{"compound": "SnPtO4", "space_group": "I41md", "method": "r²SCAN+rVV10", "formation energy [eV per atom]": -1.29}
{"compound": "Ta2V3Nb", "space_group": "R-3m, No. 166", "method": "PBEsol", "formation energy [eV per atom]": -0.03}
{"compound": "BaPdNiGa", "space_group": "R3m, No. 160", "method": "r2SCAN", "formation energy [eV per atom]": -0.49}
{"compound": "MgVRu2", "space_group": "P4/mmm, No. 123", "method": "optB88-vdW", "remark": "doubtful: it includes the strain energy of another functional's geometry", "formation energy [eV per atom]": -0.27}
{"compound": "InGa2AlAs4", "space_group": "Pmm2, No. 25", "method": "PBEsol", "formation energy [eV per atom]": -0.30}
{"compound": "Ba2AlGa3O8", "space_group": "P1, No. 1", "method": "r2SCAN", "formation energy [eV per atom]": -2.66}
{"compound": "antiperovskite La3InO", "space_group": "Pm-3m, No. 221", "method": "WC", "formation energy [eV per atom]": -1.48}
{"compound": "SrHOCl", "space_group": "P63mc", "method": "LDA", "remark": "doubtful: it includes the strain energy of another functional's geometry", "formation energy [eV per atom]": -2.39}
{"compound": "Cs2Ag2HfSe4", "space_group": "C222", "method": "rSCAN", "remark": "doubtful: it includes the strain energy of another functional's geometry", "formation energy [eV per atom]": -1.15}
{"compound": "KNaC2N2", "space_group": "C2/c, No. 15", "method": "LDA", "remark": "doubtful: it includes the strain energy of another functional's geometry", "formation energy [eV per atom]": -0.20}
{"compound": "Zn7S5Te2", "space_group": "R3m, No. 160", "method": "r2SCAN", "formation energy [eV per atom]": -0.81}
{"compound": "InGa3AlAs5", "space_group": "R3m", "method": "rev-vdW-DF2", "formation energy [eV per atom]": -0.31}
{"compound": "InB3As4", "space_group": "Cm, No. 8", "method": "r2SCAN", "formation energy [eV per atom]": 0.11}
{"compound": "BaAl2AgGe", "space_group": "I4mm, No. 107", "method": "HSE06", "remark": "doubtful: it includes the strain energy of another functional's geometry", "formation energy [eV per atom]": -0.38}
{"compound": "K2LaRuO6", "space_group": "Fm-3m, No. 225", "method": "LDA", "formation energy [eV per atom]": -2.05}
{"compound": "CaLa2Al2", "space_group": "Cmmm", "method": "PET-MAD-S 1.6 (machine-learned potential)", "formation energy [eV per atom]": -0.34}
{"compound": "ordered HgSe0.5Te0.5", "space_group": "I-42d, No. 122", "method": "WC", "remark": "doubtful: it includes the strain energy of another functional's geometry", "formation energy [eV per atom]": -0.18}
{"compound": "BAl3P3Sb", "space_group": "Pmm2, No. 25", "method": "PET-MAD-S 1.6 (machine-learned potential)", "formation energy [eV per atom]": -0.27}
{"compound": "Mg3BN3", "space_group": "P4/mmm, No. 123", "method": "PET-OMAD-S (machine-learned potential)", "formation energy [eV per atom]": -0.91}
{"compound": "Hg2Sn2BiAs3", "space_group": "C2, No. 5", "method": "r2SCAN", "formation energy [eV per atom]": 0.01}
{"compound": "Lu4N2O3", "space_group": "C2/m, No. 12", "method": "OFR2", "remark": "doubtful: it includes the strain energy of another functional's geometry", "formation energy [eV per atom]": -2.71}
{"compound": "K4CdBi2", "space_group": "R-3m, No. 166", "method": "r2SCAN", "formation energy [eV per atom]": -0.49}
{"compound": "C3IN", "space_group": "P2_1/m, No. 11", "method": "LDA", "remark": "doubtful: it includes the strain energy of another functional's geometry", "formation energy [eV per atom]": 0.82}
{"compound": "MgPtCu2", "space_group": "P4/mmm, No. 123", "method": "LDA", "formation energy [eV per atom]": -0.38}